DFT results

At the r2SCAN level, dirhodium phosphide (space group Fm-3m) (remark: not checked against measurements) shows a Rh-s fraction of the projected DOS at the Fermi energy of 4 %, a Rh p-orbital share of the PDOS at EF of 5 %, a Rh d-orbital share of the PDOS at EF of 74 %, a P-s fraction of the projected DOS at the Fermi energy of 3 %, a P p-orbital share of the PDOS at EF of 13 % and a P d-orbital share of the PDOS at EF of 1 %.

According to r2SCAN, half-Heusler MgNiSb (space group F-43m) (remark: not checked against measurements) has a Mg-s fraction of the projected DOS at the Fermi energy of 1 %, a Mg p-orbital share of the PDOS at EF of 4 %, a Ni-s fraction of the projected DOS at the Fermi energy of 2 %, a Ni p-orbital share of the PDOS at EF of 8 %, a Ni d-orbital share of the PDOS at EF of 41 % and a Sb-s fraction of the projected DOS at the Fermi energy of 2 %.

At the r2SCAN level, Pt5AgSi (space group P4/mmm) (remark: not checked against measurements) shows a Pt-s fraction of the projected DOS at the Fermi energy of 8 %, a Pt p-orbital share of the PDOS at EF of 4 %, a Pt d-orbital share of the PDOS at EF of 74 %, an Ag-s fraction of the projected DOS at the Fermi energy of 1 %, an Ag d-orbital share of the PDOS at EF of 5 % and a Si-s fraction of the projected DOS at the Fermi energy of 1 %.

At the r2SCAN level, B20 cobalt monosilicide (remark: not checked against measurements) shows a Co-s fraction of the projected DOS at the Fermi energy of 1 %, a Co p-orbital share of the PDOS at EF of 1 %, a Co d-orbital share of the PDOS at EF of 83 %, a Si-s fraction of the projected DOS at the Fermi energy of 2 % and a Si p-orbital share of the PDOS at EF of 12 %.